First-principles data

[PBEsol] PbTiCSn (Pmm2), at 2 GPa (remark: doubtful): mean Fermi speed = 4.040 10⁵ m/s
[PBEsol] ordered Si0.5Sn0.5 (P-3m1, No. 164) (remark: doubtful): mean Fermi speed = 4.411 10⁵ m/s